Computed values

PBEsol gives Al-for-Co substitution at the coincidence-site-lattice interface of CoSi2(111) and 3C-SiC(111), both Si-terminated (one solute atom per 1.10 nm², matched at 9:13 surface cells, rotated by 13.9°, SiC strained by 1.5% and 1.5%) (remark: the same calculation in r2SCAN missed its lab check; an idealized interface, with no sites tried inside the SiC) a Rice-Wang change in cleavage work per impurity atom (negative when embrittling), impurity left on the CoSi2 side of the cleaved interface of -0.97 eV.
RPBE predicts that sigma-5 (310)[001] symmetric tilt grain boundary in fcc Cu with Cr impurity (one solute atom per 0.81 nm²) (remark: only its sign in r2SCAN was checked against measurements) has a free-surface minus interface segregation energy per solute atom (Rice-Wang, negative = embrittling), with the most stable site on either fracture surface of 0.59 eV.
r2SCAN predicts that sigma-9 (221)[1-10] symmetric tilt grain boundary in bcc Mo containing Pt (one solute atom per 0.89 nm²) (remark: only its sign was checked against measurements) has a free-surface minus interface segregation energy per solute atom (Rice-Wang, negative = embrittling), with the most stable site on either fracture surface of 0.03 eV and a ΔW_sep per unit area with the solute on its preferred fracture surface, at the most stable site of 0.01 J/m^2.
PBEsol predicts that Na at the Cu/TiN coincidence phase boundary with (111) planes facing each other and N-terminated TiN (one solute atom per 0.66 nm², matched at 4:3 surface cells, rotated by 30°, TiN strained by -2.4% and -2.4%) (remark: the same calculation in r2SCAN missed its lab check; an idealized interface, with no sites tried inside the TiN; the two sides sheared, so it depends on the coverage) has a solute-induced change in the work of separation per solute atom in the Rice-Wang model, solute on the Cu side after fracture (negative = embrittling) of -1.59 eV.
r2SCAN predicts that C at the Σ11 (332)[1-10] symmetric tilt grain boundary in bcc W (one solute atom per 0.94 nm²) (remark: only its sign was checked against measurements) has a change in ideal work of separation per segregant atom, Rice-Wang thermodynamic model, segregant remaining at its as-fractured site (negative if embrittling) of 0.71 eV and a W_sep(segregated) − W_sep(clean), as-cleaved solute position of 0.12 J/m^2.
RPBE predicts that Co occupying an Al site at the coincidence-site-lattice Σ9 (221)[1-10] symmetric tilt boundary in CsCl-type RuAl (one solute atom per 0.80 nm²) (remark: not checked against measurements; the fracture surfaces are metastable) has a change in ideal work of separation per segregant atom, Rice-Wang thermodynamic model, segregant remaining at its as-fractured site (negative if embrittling) of 0.14 eV.
r2SCAN gives Pd at the Σ11 (113)[1-10] symmetric tilt grain boundary in fcc Ir (one solute atom per 0.86 nm²) (remark: only its sign was checked against measurements) a change in ideal work of separation per segregant atom, Rice-Wang thermodynamic model, segregant remaining at its as-fractured site (negative if embrittling) of -0.72 eV and a W_sep(segregated) − W_sep(clean), as-cleaved solute position of -0.13 J/m^2.
RPBE predicts that Mn-for-Mo substitution at the CSL interface of tetragonal MoSi2(110) and TiN(111) (Ti-terminated) (one solute atom per 0.71 nm², matched at 4:9 surface cells, rotated by 0.1°, TiN strained by 0.9% and 0.6%) (remark: the same calculation in r2SCAN missed its lab check; an idealized interface, with no sites tried inside the TiN; the conductor would break within itself first) has a Rice-Wang change in cleavage work per impurity atom (negative when embrittling), impurity left on the TiN side of the cleaved interface of 1.81 eV.
RPBE predicts that V at the coincidence interface of Ru(0001) with β-Si3N4(0001) (one solute atom per 1.58 nm², matched at 25:3 surface cells, rotated by 30°, Si3N4 strained by 2.6% and 2.6%) (remark: the same calculation in r2SCAN missed its lab check; an idealized interface, with no sites tried inside the Si3N4; the fracture surfaces are metastable; includes a transfer of charge that parted faces wouldn't have) has a Rice-Wang change in cleavage work per impurity atom (negative when embrittling), impurity left on the Si3N4 side of the cleaved interface of 0.62 eV.
rev-vdW-DF2 gives Ru at the coincidence interface of Cu(111) with two sheets of 2H-MoS2 (one solute atom per 1.04 nm², matched at 19:12 surface cells, rotated by 6.6°, MoS2 strained by -0.2% and -0.2%) (remark: the same calculation in r2SCAN missed its lab check; an idealized interface, with no sites tried inside the MoS2; includes a transfer of charge that parted faces wouldn't have) a Rice-Wang change in cleavage work per impurity atom (negative when embrittling), impurity left on the MoS2 side of the cleaved interface of 3.19 eV.
RPBE predicts that the RhAl(110)/O-terminated α-quartz SiO2(0001) coincidence interface with Co substituted on Al sites (one solute atom per 1.25 nm², matched at 10:6 surface cells, rotated by 0°, SiO2 strained by 0.9% and -1.1%) (remark: the same calculation in r2SCAN missed its lab check; an idealized interface, with no sites tried inside the SiO2; the partner has distorted; the conductor would break within itself first; the fracture surfaces are metastable; the bare oxygen-rich face may have a lower form) has a Rice-Wang change in cleavage work per impurity atom (negative when embrittling), impurity left on the RhAl side of the cleaved interface of -0.89 eV.
PBEsol gives Cu occupying Al sites at the coincidence-lattice interface of RuAl(110) against Si-terminated SiC(111) of the 3C polytype (one solute atom per 1.64 nm², matched at 13:20 surface cells, rotated by 16.1°, SiC strained by 0.8% and -1.3%) (remark: the same calculation in r2SCAN missed its lab check; an idealized interface, with no sites tried inside the SiC) a Rice-Wang change in cleavage work per impurity atom (negative when embrittling), impurity left on the RuAl side of the cleaved interface of 0.69 eV.
PBEsol predicts that B substituting for Si at the coincidence interface of Si-terminated CoSi2(111) with N-terminated wurtzite AlN(000-1) (one solute atom per 1.10 nm², matched at 9:13 surface cells, rotated by 13.9°, AlN strained by 0.7% and 0.7%) (remark: the same calculation in r2SCAN missed its lab check; an idealized interface, with no sites tried inside the AlN; the conductor would break within itself first) has a Rice-Wang change in cleavage work per impurity atom (negative when embrittling), impurity left on the CoSi2 side of the cleaved interface of 0.69 eV.
PBEsol gives Cu substitution for Ni at the (111) TB in MnP-type NiSi (one solute atom per 1.14 nm²) (remark: not checked against measurements; the cut leaves faces that lie above the crystal's plain ones) a free-surface minus interface segregation energy per solute atom (Rice-Wang, negative = embrittling), with the most stable site on either fracture surface of -0.47 eV.
r2SCAN predicts that fcc Rh Σ9 (114)[1-10] symmetrical tilt grain boundary with Mg impurity (one solute atom per 1.23 nm²) (remark: only its sign was checked against measurements; the host has moments that may be an artifact; the fracture surfaces are metastable) has a change in ideal work of separation per segregant atom, Rice-Wang thermodynamic model, segregant remaining at its as-fractured site (negative if embrittling) of 0.22 eV and a W_sep(segregated) − W_sep(clean), as-cleaved solute position of 0.03 J/m^2.
r2SCAN predicts that Na at the coincidence interface of Cu(111) with β-Si3N4(0001) (one solute atom per 0.50 nm², matched at 9:1 surface cells, rotated by 0°, Si3N4 strained by -0.3% and -0.3%) (remark: this method missed its lab check; an idealized interface, with no sites tried inside the Si3N4; may not be fully relaxed; the conductor would break within itself first; the fracture surfaces are metastable) has a solute-induced change in the work of separation per solute atom in the Rice-Wang model, solute on the Cu side after fracture (negative = embrittling) of -1.59 eV and a change in the Griffith work of interfacial separation due to the solute (solute on the Cu fracture surface) of -0.51 J/m^2.
PBEsol gives a Ti_Si substitutional defect at the Σ5 (210)[001] symmetric tilt GB in NiSi2 (fluorite) (one solute atom per 1.30 nm²) (remark: not checked against measurements; the fracture surfaces are metastable; the cut leaves faces that lie above the crystal's plain ones) a free-surface minus interface segregation energy per solute atom (Rice-Wang, negative = embrittling), with the most stable site on either fracture surface of 0.26 eV.
RPBE gives Ru at the coincidence interface of Ir(111) with Al-terminated α-Al2O3(0001) (one solute atom per 0.77 nm², matched at 3:1 surface cells, rotated by 30°, Al2O3 strained by -1.1% and -1.1%) (remark: the same calculation in r2SCAN missed its lab check; an idealized interface, with no sites tried inside the Al2O3; the cell's two interfaces act on each other across the thin layer) a solute-induced change in the work of separation per solute atom in the Rice-Wang model, solute on the Ir side after fracture (negative = embrittling) of 0.03 eV.
PBEsol predicts that Ti at the Ir(111)/TaN(0001) coincidence interface with Ta-terminated WC-type TaN (one solute atom per 1.02 nm², matched at 16:13 surface cells, rotated by 13.9°, TaN strained by 2.7% and 2.7%) (remark: the same calculation in r2SCAN missed its lab check; an idealized interface, with no sites tried inside the TaN; the conductor would break within itself first) has a Rice-Wang change in cleavage work per impurity atom (negative when embrittling), impurity left on the TaN side of the cleaved interface of 2.61 eV.
PBEsol predicts that Ni at the symmetric [1-210] tilt grain boundary with (10-13) boundary plane in hcp Ru (one solute atom per 0.67 nm²) (remark: only its sign in r2SCAN was checked against measurements) has a free-surface minus interface segregation energy per solute atom (Rice-Wang, negative = embrittling), with the most stable site on either fracture surface of -0.40 eV.
PBEsol predicts that Ta_Co at the Si-terminated CoSi2(111)/N-terminated WC-type TaN(0001) coincidence interface (one solute atom per 0.86 nm², matched at 7:12 surface cells, rotated by 10.9°, TaN strained by -2.2% and -2.2%) (remark: the same calculation in r2SCAN missed its lab check; an idealized interface, with no sites tried inside the TaN; may depend strongly on the coverage; a lower structure may exist; the clean interface may be only metastable; the conductor would break within itself first; the fracture surfaces are metastable) has a Rice-Wang change in cleavage work per impurity atom (negative when embrittling), impurity left on the TaN side of the cleaved interface of -0.21 eV.
r2SCAN gives Mn occupying a Ni site at the coincidence-site-lattice Σ9 (221)[1-10] symmetric tilt boundary in CsCl-type NiAl (one solute atom per 0.74 nm²) (remark: not checked against measurements; the cut leaves faces that lie above the crystal's plain ones) a free-surface minus interface segregation energy per solute atom (Rice-Wang, negative = embrittling), with the most stable site on either fracture surface of -0.59 eV, a ΔW_sep per unit area with the solute on its preferred fracture surface, at the most stable site of -0.13 J/m^2 and a surface segregation energy from a substitutional site in bulk NiAl, solute at its most stable site on either fracture surface (negative if bound) of -1.16 eV.
RPBE gives Al-site Co at the commensurate NiAl(110)/TaN(0001) heterointerface, with TaN in the WC structure type and Ta-terminated (one solute atom per 1.51 nm², matched at 13:20 surface cells, rotated by 16.1°, TaN strained by 1.5% and -0.6%) (remark: the same calculation in r2SCAN missed its lab check; an idealized interface, with no sites tried inside the TaN; the conductor would break within itself first) a Rice-Wang change in cleavage work per impurity atom (negative when embrittling), impurity left on the TaN side of the cleaved interface of 1.44 eV.
r2SCAN gives sigma-5 (210)[001] symmetric tilt grain boundary in fcc Au with O impurity (one solute atom per 0.76 nm²) (remark: only its sign was checked against measurements) a free-surface minus interface segregation energy per solute atom (Rice-Wang, negative = embrittling), with the most stable site on either fracture surface of -0.79 eV and a ΔW_sep per unit area with the solute on its preferred fracture surface, at the most stable site of -0.17 J/m^2.
RPBE+D4 predicts that Ti at the coincidence interface of Ir(111) with two sheets of graphene (one solute atom per 0.83 nm², matched at 13:16 surface cells, rotated by 13.9°, graphene strained by -0.5% and -0.5%) (remark: the same calculation in r2SCAN missed its lab check; an idealized interface, with no sites tried inside the graphene) has a W_sep(with solute) − W_sep(clean) per solute atom (Rice-Wang, solute on the graphene fracture surface) of 6.79 eV.
PBEsol predicts that Ru at the coincidence-lattice interface between Ir(111) and Si-terminated 3C-SiC(111) (one solute atom per 0.77 nm², matched at 4:3 surface cells, rotated by 30°, SiC strained by 1.9% and 1.9%) (remark: the same calculation in r2SCAN missed its lab check; an idealized interface, with no sites tried inside the SiC; the conductor would break within itself first; includes a transfer of charge that parted faces wouldn't have) has a Rice-Wang change in cleavage work per impurity atom (negative when embrittling), impurity left on the SiC side of the cleaved interface of 0.43 eV.
r2SCAN gives Ru substituting for Co at the Σ5 (310)[001] symmetric tilt grain boundary in fluorite CoSi2 (one solute atom per 0.89 nm²) (remark: not checked against measurements; the host has moments that may be an artifact; the fracture surfaces are metastable) a change in ideal work of separation per segregant atom, Rice-Wang thermodynamic model, segregant remaining at its as-fractured site (negative if embrittling) of 0.13 eV, a W_sep(segregated) − W_sep(clean), as-cleaved solute position of 0.02 J/m^2 and an energy to transfer the solute from a substitutional site in bulk CoSi2 to the free-surface site where cleavage leaves it of -1.21 eV.
RPBE predicts that interstitial F at the metastable form of the coincidence interface of C54 TiSi2(001) with N-terminated wurtzite AlN(000-1) (one solute atom per 0.79 nm², matched at 4:9 surface cells, rotated by 0.1°, AlN strained by 2.5% and 1.9%, with a the shortest axis and c the longest) (remark: the same calculation in r2SCAN missed its lab check; an idealized interface, with no sites tried inside the AlN; the clean interface may be only metastable; a lower, rearranged form on a fracture surface isn't counted; the conductor would break within itself first; the fracture surfaces are metastable; includes a transfer of charge that parted faces wouldn't have) has a Rice-Wang change in cleavage work per impurity atom (negative when embrittling), impurity left on the AlN side of the cleaved interface of 1.27 eV.
RPBE gives substitutional Ru on the Ni sublattice at the NiAl(110)/N-terminated wurtzite AlN(000-1) coincidence interface (one solute atom per 0.93 nm², matched at 8:11 surface cells, rotated by 12.4°, AlN strained by 3.7% and -2.7%) (remark: the same calculation in r2SCAN missed its lab check; an idealized interface, with no sites tried inside the AlN; the conductor would break within itself first) a Rice-Wang change in cleavage work per impurity atom (negative when embrittling), impurity left on the NiAl side of the cleaved interface of 0.25 eV.
RPBE predicts that substitutional Cu_Co at the coincidence boundary between B20 CoSi (001) and TaN (0001) in the WC structure with Ta termination (one solute atom per 1.54 nm², matched at 8:21 surface cells, rotated by 0°, TaN strained by -0.5% and -1.5%) (remark: the same calculation in r2SCAN missed its lab check; an idealized interface, with no sites tried inside the TaN; the interface was relaxed in a higher electronic state; the host has moments that may be an artifact; the conductor would break within itself first) has a Rice-Wang change in cleavage work per impurity atom (negative when embrittling), impurity left on the CoSi side of the cleaved interface of -0.45 eV.
r2SCAN gives Ta on the Si site at the (112)[1-10] symmetric tilt grain boundary in C11b WSi2 (one solute atom per 0.82 nm²) (remark: not checked against measurements) a free-surface minus interface segregation energy per solute atom (Rice-Wang, negative = embrittling), with the most stable site on either fracture surface of 0.41 eV, a ΔW_sep per unit area with the solute on its preferred fracture surface, at the most stable site of 0.08 J/m^2 and a surface segregation energy from a substitutional site in bulk WSi2, solute at its most stable site on either fracture surface (negative if bound) of -1.98 eV.
RPBE gives C substituting for Si at the coincidence interface of tetragonal MoSi2(110) with N-terminated wurtzite AlN(000-1) (one solute atom per 0.71 nm², matched at 4:9 surface cells, rotated by 0.1°, AlN strained by -2.8% and -3.1%) (remark: the same calculation in r2SCAN missed its lab check; an idealized interface, with no sites tried inside the AlN; the conductor would break within itself first; the fracture surfaces are metastable) a Rice-Wang change in cleavage work per impurity atom (negative when embrittling), impurity left on the MoSi2 side of the cleaved interface of -1.49 eV.